Ta12Cu3Ni [I4/mmm] | HSE | formation enthalpy 0.09 eV per atom
HfNb2In [P4/mmm] | GGA-PBEsol | formation enthalpy -0.05 eV per atom
W4C3 [R-3m] | OFR2 | formation enthalpy 0.15 eV per atom
Ba4YSbO8 [Cmmm] | HSE | formation enthalpy -2.78 eV per atom
PtCo2Ni2Si10 [R3m] | GGA-PBEsol | formation enthalpy -0.53 eV per atom
Ta2Ti3Si4 [P21/c] | PET-OMAD-S (machine-learned potential) | formation enthalpy -0.79 eV per atom
Ag3AsO3 [R3c] | rSCAN (remark: doubtful: it includes the strain energy of another functional's geometry) | formation enthalpy -0.62 eV per atom
Pb2ScO3F [P4/nmm] | MS-PBEl | formation enthalpy -2.07 eV per atom